Calculated properties

Calculations on perovskite CsCaCl3 with HSE06 yield a computed band gap of 6.76 eV.
With DD-RSH-CAM with spin-orbit coupling, we obtain for CaICl (P213) a computed band gap of 6.50 eV.
With r²SCAN, we obtain for LiSr2CuH6 (P4/mmm, no. 123) a computed band gap of 0.61 eV.
With r2SCAN+rVV10, we obtain for bromide of Millon's base (Hg2NBr) a computed band gap of 1.33 eV.
Calculations on SrPd2In2 (I4/mmm, no. 139) with r²SCAN yield a computed band gap of 0.00 eV.
With DD-RSH-CAM with spin-orbit coupling, we obtain for Ag2SiP2 (I-42d, no. 122) a computed band gap of 0.68 eV.
Calculations on LuY2ScCl6 (Cm, no. 8) with HSE06 yield a computed band gap of 1.29 eV.
With HSE06, we obtain for SiI2 (P-3m1) a computed band gap of 2.16 eV.
With r²SCAN, we obtain for Lu2PtSi (Fm-3m, no. 225) a computed band gap of 0.00 eV.
With GW (G0W0@r2SCAN), we obtain for Ca2MgP2 (Pnma) (start: r²SCAN) a computed band gap of 2.52 eV.
With r²SCAN, we obtain for Pb2(C2O4)Cl2 (C2/m) a computed band gap of 3.27 eV.
With HSE06, we obtain for RbYbBr3 (Pnma, no. 62) a computed band gap of 3.00 eV.
With r²SCAN, we obtain for Y2ScTc2Si3 (Cmcm, no. 63) a computed band gap of 0.00 eV.
Calculations on Lu2AgBiTe2 (P-3m1, no. 164) with r2SCAN+rVV10 yield a computed band gap of 0.19 eV.
Calculations on LaB3O6 (C2/c) with HSE06 yield a computed band gap of 7.40 eV.
With r²SCAN, we obtain for Na2BeSb (R-3m, no. 166) a computed band gap of 0.94 eV.